Simulation summary

[r²SCAN+rVV10] bare Cu(111) slab, inhibitor layer of pyrrole (bound by pyrrole → C4H4N* + ½ H2), 1.48 nm² supercell (remark: this method missed its lab check on layers' densities and losses; the full layer is unfavourable at 200 °C and 100 Pa): stepwise reaction energy per added molecule for a coverage increase from 3.4 to 4 molecules/nm² = -0.14 eV, stepwise reaction energy per added molecule for a coverage increase from 4 to 4.7 molecules/nm² = 0.39 eV
[r2SCAN] InGaZnO₄ quenched into the amorphous state at 3 K ps⁻¹, Ga atom (bonded to 5 O; 3.14 Å from the defect) at an O vacancy holding two H (charge +2; as one H on metal and a hydroxyl; the missing O was bonded to 3 In and 1 Zn; nearest metals In at 2.1 Å, In at 2.1 Å, In at 2.6 Å, Zn at 2.7 Å and Ga at 3.2 Å) (remark: such values missed their lab check; a learned potential made the glass; the sign means little, as η is near 1): C_Q(⁷¹Ga) = -16.7 MHz, η (EFG) = 0.90
[r²SCAN + T-matrix and Boltzmann transport] MgO, Sn at the Mg position, defect charge +2, concentration 1e20 cm⁻³, carrier-phonon scattering not included (remark: this method missed its lab check on dopants that give free carriers; the defect's scattering is probably a little low): lattice thermal conductivity suppression (1 − κ_L/κ_L,0) at 300 K = 28 %, thermal resistivity increment ΔW (300 K) = 7.3 m K/kW
[r2SCAN] amorphous indium gallium oxide with an atomic In:Ga ratio of 1:1, O atom (bonded to 2 In and 1 Ga; 3.91 Å from the defect) at interstitial H (charge +1; as a hydroxyl; nearest metals Ga at 2.4 Å, In at 2.7 Å, In at 2.8 Å, Ga at 3.1 Å and Ga at 3.3 Å) (remark: not checked against measurements; a learned potential made the glass; without the cell's charged background, about 0.2 eV higher per unit of positive charge; with the core hole its sign may differ): O 1s binding energy shift in the initial-state approximation, relative to the O mean in the pristine film = 0.07 eV, O 1s binding energy shift in the initial-state approximation, relative to the same atom without the defect = 0.22 eV
[r²SCAN+rVV10] amorphous Si4O5N2, one Cl2 molecule, at one cell's bottleneck, in a ring of 6 Si, 3 N and 3 O atoms, centred 1.85 Å from the nearest atom of the undisturbed glass, closest contact Cl to Si 2.66 Å, at the transition state (remark: a learned potential made the glass; for the intact gas, which may also react with the glass): highest harmonic frequency of the guest (host atoms fixed) = 540 cm⁻¹, 2nd highest harmonic frequency from the guest-only partial Hessian = 250 cm⁻¹, 3rd highest harmonic normal-mode frequency of the gas species with the glass network fixed = 250 cm⁻¹, harmonic wavenumber ν̃ of the 4th highest guest mode in a rigid glass matrix = 230 cm⁻¹, harmonic wavenumber ν̃ of the 5th highest guest mode in a rigid glass matrix = 200 cm⁻¹
[PBEsol ΔSCF on HSE06 geometries] SiO2 on 4H-SiC(1-100), Si atom (bonded to 4 C at 1.79 to 1.94 Å; 1.8 Å from the defect's centre; 1.1 Å into the 4H-SiC from the interface) at a C dangling bond (backed by three Si) (charge -1; 1.2 Å into the 4H-SiC from the interface) in a stack (remark: atoms' shifts narrowly missed their lab check; one small model of the interface; the frozen core made Si's shifts 12% too large in test molecules): Si 2p XPS peak shift toward higher binding energy relative to the mean line inside defect-free 4H-SiC = -0.79 eV, silicon 2p chemical shift excluding final-state screening, referred to the average photoemission line inside the defect-free SiC (4H polytype) = -0.88 eV, final-state contribution to the Si 2p core-level shift relative to the mean line inside defect-free 4H-SiC = 0.09 eV
[PBEsol] C54-TiSi₂(001)/H (6.8 nm⁻²)/C54-TiSi₂(001) junction, stack given bottom-up, no twist between close-packed rows, shortest axis a, longest axis c (remark: the same calculation in r2SCAN missed its lab check; an idealized interface): work of separation W_sep at the weakest plane = 3.68 J m⁻²
[harmonic transition-state theory on RPBE//rev-vdW-DF2] CH₃CH₂CH₂C(a) → CH₂CH₂CH₂C(a) + H(a) on the Ir(211) facet: log₁₀ of the forward rate constant k_f (s⁻¹) at 200 °C = 8.3, log₁₀ of the forward rate constant k_f (s⁻¹) at 300 °C = 9.0, log₁₀ of the forward rate constant k_f (s⁻¹) at 400 °C = 9.4, log10 of the reverse rate constant in s⁻¹ at 300 °C, per site at unit coverages = 5.5
[DD-PBE0 on HSE06 geometries] 3C-SiC (F-43m), interstitial N, 3C polytype, charge +2, spin 1/2, about C2v symmetry, nucleus: Si with 4 C at 1.86 to 1.89 Å, 5.3 Å from the atom with the most spin, mean of 4 alike (remark: the isotropic part lacks core polarization): ²⁹Si isotropic hf coupling (A_xx + A_yy + A_zz)/3 = -5.97 MHz, axial component b of the ²⁹Si hyperfine tensor (A∥ = a + 2b) = -1.08 MHz
[ωB97X-D3(BJ)] gaseous Al(SiH3)2, name: bis(silyl)aluminium: ZPVE = 1.325 eV
[HSE06] interstitial F in amorphous In-Ga-Zn-O with an In:Ga:Zn atomic ratio of 2:1:3, site where it relaxes to a fluoride ion in charge state -1, F coordinated to two Ga atoms at 1.89 and 2.12 Å, E_F at the CBM, relative to ½F₂ (remark: a learned potential made the glass; not checked against measurements; one site in one model): charged-state formation energy (q = -1) = -2.95 eV
[RPBE + defect scattering theory] AlCu (C2/m), H interstitial, lattice parameter β = 125 deg (remark: not checked against measurements): direction-averaged residual resistivity per atomic percent in the dilute limit = 2.22 μΩ cm per at.%